First-principles data

| crystal | space group | case | functional | lowest ω_opt(Γ) (< 0 if imaginary) [cm^-1] |
|---|---|---|---|---|
| CaCd₃Zn | I4mm | - | SevenNet-0 (machine-learned potential) | 49.52 |
| RbBrF2 | R-3m | -2.25% biaxial strain in the (0001) plane | HSE06 hybrid DFT | 73.79 |
| Mo₃S₂Te₄ | P3m1 | - | r²SCAN+rVV10 | 12.94 |
| In₄AlP₃Sb₂ | Imm2 | in the In₄AlAs₃Sb₂ lattice | DFT (PBEsol) | 36.64 |
| Ga₄PAsSb₂ | Pmm2 | uniaxial [010] strain of -0.75% | HSE06 hybrid DFT | 59.42 |
| indium monosulfide (InS) | C2/m | - | HSE06+D3(BJ) | 46.98 |
| lithium hafnium chloride (Li₂HfCl₆) | R3̄ | uniaxial [112̄0] strain of -1% | r²SCAN+D3(BJ) | 91.20 |
| NaMoAl2F6 | Fm-3m | on the lattice of NaMoTl2F6 | DFT (PBEsol) | -155.8 |